Computed values

At the LDA level, NiCu$_{5}$ (C2/m) ((001) biaxial strain, ε = +1%) shows a N(E) within ~0.2 eV of E$_{F}$ of 0.399 states/eV per atom, a strain energy per atom of 2.223 meV/atom and a direction-averaged in-plane stress σ$_{ip}$ (positive for tension) of 3.503 GPa.
According to PBEsol, TiPtSi2 (Pmma) has a N(E) within ~0.2 eV of E$_{F}$ of 0.521 states/eV per atom.
According to PBEsol, B1 SiC (+3% biaxial strain in (001), no Poisson relaxation) has a N(E) within ~0.2 eV of E$_{F}$ of 0.182 states/eV per atom, a mean Fermi velocity ⟨v$_{F}$⟩ of 5.289 10⁵ m/s, a strain energy per atom of 24.47 meV/atom and a direction-averaged in-plane stress σ$_{ip}$ (positive for tension) of 15.03 GPa.
At the PBEsol level, TiTaGe2Si2 (C2) shows a N(E) within ~0.2 eV of E$_{F}$ of 0.293 states/eV per atom.
According to LDA, In$_{2}$GaPAs$_{2}$ (Immm) (at 4 GPa) has a N(E) within ~0.2 eV of E$_{F}$ of 0.502 states/eV per atom.
According to r2SCAN, TaNbCN (Cm) (at 6 GPa) has a N(E) within ~0.2 eV of E$_{F}$ of 0.497 states/eV per atom and a mean Fermi velocity ⟨v$_{F}$⟩ of 3.531 10⁵ m/s.
At the PBEsol level, TiWO$_{4}$ (Cmmm) (constrained to the TiVO$_{4}$ lattice) shows a N(E) within ~0.2 eV of E$_{F}$ of 0.608 states/eV per atom.
At the optB88-vdW level, HfTaNbN$_{3}$ (Imm2) (at 8 GPa) shows a N(E) within ~0.2 eV of E$_{F}$ of 0.331 states/eV per atom.